Crystal, Space group, Theory, Result
Rh3Y (10-10) surface, "R-3m, rhombohedral", r2SCAN, surface energy 2.00 J/m²
BC7K, "P-6m2, hexagonal", r2SCAN+rVV10, net moment 0.00 μB per atom
AgAu2Sc6Ga3O15, Cm, an optimally tuned hybrid with spin-orbit coupling, calculated band gap 3.74 eV
Mn3N (001) surface, "P4/nmm, tetragonal", RPBE, adsorption energy of H by RPBE 0.59 eV; adsorption energy of OH by RPBE 0.39 eV; adsorption energy of H less that of OH by RPBE 0.20 eV